Relaxed structures from a DFT study of the reaction Ru(Me-amd)2(CO)2* → Ru(Me-amd)(CO)2* + Me-amd* on Al-terminated RuAl(100) precovered with 22.3 Ru per nm²

They can include metastable forms and reference structures, such as a clean host or a free molecule. Learned potentials proposed many of the starting structures, and made any amorphous part.

A slab (Al72Ru90, net moment 5.8 μB), relaxed in rev-vdW-DF2 with the first 72 atoms held:
162
Lattice="12.6974 0 0 0 12.6974 0 0 0 30" pbc="T T F"
Al 0 0 6
Al 4.233 0 6
Al 8.465 0 6
Al 2.116 2.116 6
Al 6.349 2.116 6
Al 10.581 2.116 6
Al 0 4.233 6
Al 4.233 4.233 6
Al 8.465 4.233 6
Al 2.116 6.349 6
Al 6.349 6.349 6
Al 10.581 6.349 6
Al 0 8.465 6
Al 4.233 8.465 6
Al 8.465 8.465 6
Al 2.116 10.581 6
Al 6.349 10.581 6
Al 10.581 10.581 6
Ru 2.116 0 7.496
Ru 6.349 0 7.496
Ru 10.581 0 7.496
Ru 0 2.116 7.496
Ru 4.233 2.116 7.496
Ru 8.465 2.116 7.496
Ru 2.116 4.233 7.496
Ru 6.349 4.233 7.496
Ru 10.581 4.233 7.496
Ru 0 6.349 7.496
Ru 4.233 6.349 7.496
Ru 8.465 6.349 7.496
Ru 2.116 8.465 7.496
Ru 6.349 8.465 7.496
Ru 10.581 8.465 7.496
Ru 0 10.581 7.496
Ru 4.233 10.581 7.496
Ru 8.465 10.581 7.496
Al 0 0 8.993
Al 4.233 0 8.993
Al 8.465 0 8.993
Al 2.116 2.116 8.993
Al 6.349 2.116 8.993
Al 10.581 2.116 8.993
Al 0 4.233 8.993
Al 4.233 4.233 8.993
Al 8.465 4.233 8.993
Al 2.116 6.349 8.993
Al 6.349 6.349 8.993
Al 10.581 6.349 8.993
Al 0 8.465 8.993
Al 4.233 8.465 8.993
Al 8.465 8.465 8.993
Al 2.116 10.581 8.993
Al 6.349 10.581 8.993
Al 10.581 10.581 8.993
Ru 2.116 0 10.489
Ru 6.349 0 10.489
Ru 10.581 0 10.489
Ru 0 2.116 10.489
Ru 4.233 2.116 10.489
Ru 8.465 2.116 10.489
Ru 2.116 4.233 10.489
Ru 6.349 4.233 10.489
Ru 10.581 4.233 10.489
Ru 0 6.349 10.489
Ru 4.233 6.349 10.489
Ru 8.465 6.349 10.489
Ru 2.116 8.465 10.489
Ru 6.349 8.465 10.489
Ru 10.581 8.465 10.489
Ru 0 10.581 10.489
Ru 4.233 10.581 10.489
Ru 8.465 10.581 10.489
Al 8.51 0 11.937
Al 10.608 2.108 11.95
Al 8.438 4.241 11.949
Al 10.536 6.349 11.937
Al 8.438 8.457 11.949
Al 10.608 10.589 11.949
Al 0.044 0 11.98
Al 4.23 0 11.967
Al 2.121 2.103 11.984
Al 6.346 2.14 11.953
Al 0.003 4.209 11.954
Al 4.227 4.247 11.983
Al 2.118 6.349 11.967
Al 6.304 6.349 11.979
Al 0.003 8.489 11.954
Al 4.227 8.451 11.984
Al 2.122 10.595 11.984
Al 6.346 10.557 11.953
Ru 6.416 0 13.403
Ru 8.499 2.123 13.439
Ru 10.547 4.225 13.439
Ru 12.63 6.349 13.404
Ru 10.547 8.472 13.439
Ru 8.499 10.574 13.439
Ru 10.658 0 13.483
Ru 0.026 2.098 13.526
Ru 4.24 2.134 13.505
Ru 2.109 4.215 13.506
Ru 6.322 4.25 13.524
Ru 8.388 6.348 13.482
Ru 6.322 8.447 13.525
Ru 2.109 8.482 13.507
Ru 0.027 10.599 13.525
Ru 4.24 10.564 13.506
Ru 2.166 0 13.578
Ru 4.182 6.349 13.579
Al 4.406 0.001 14.806
Al 8.565 0 14.81
Al 6.423 2.096 14.813
Al 12.623 4.253 14.814
Al 1.943 6.348 14.81
Al 10.481 6.349 14.809
Al 12.622 8.444 14.815
Al 6.424 10.602 14.814
Al 10.597 2.116 14.876
Al 8.448 4.234 14.876
Al 8.448 8.463 14.875
Al 10.598 10.583 14.876
Al 0.085 -0.001 14.995
Al 2.144 2.145 14.977
Al 4.206 4.204 14.978
Al 6.263 6.348 14.993
Al 4.206 8.493 14.978
Al 2.144 10.553 14.977
Ru 6.597 0 16.455
Ru 8.537 2.084 16.488
Ru 10.507 4.265 16.488
Ru 12.448 6.348 16.457
Ru 10.507 8.432 16.489
Ru 8.537 10.612 16.488
Ru 2.635 0.001 16.568
Ru 10.605 0.001 16.589
Ru 4.588 1.928 16.594
Ru 12.558 2.328 16.618
Ru 6.488 4.021 16.618
Ru 1.76 4.419 16.596
Ru 3.714 6.35 16.57
Ru 8.441 6.347 16.588
Ru 1.76 8.278 16.597
Ru 6.487 8.677 16.617
Ru 12.558 10.369 16.619
Ru 4.587 10.77 16.593
Ru 0.29 -0.001 17.53
Ru 6.059 6.348 17.529
Ru 2.238 2.191 17.572
Ru 4.111 4.157 17.574
Ru 4.11 8.542 17.574
Ru 2.238 10.507 17.572
Ru 6.63 1.926 18.142
Ru 10.507 2.213 18.053
Ru 8.539 4.137 18.055
Ru 12.412 4.42 18.142
Ru 10.472 6.349 18.068
Ru 12.412 8.275 18.142
Ru 8.537 8.558 18.053
Ru 10.506 10.488 18.052
Ru 6.629 10.771 18.141
Ru 8.573 12.696 18.065
Ru 4.768 -0.001 18.206
Ru 1.586 6.349 18.201
